With rMS-RPBEl, we obtain for the (010) surface of Pt7Cu4 [P-1] (4.6 Å film) an electron work function of 5.21 eV. With r2SCAN+SOC, we obtain for the Ta2NbRu (110) surface [No. 225] (film thickness 11.3 Å) an electron work function of 4.51 eV.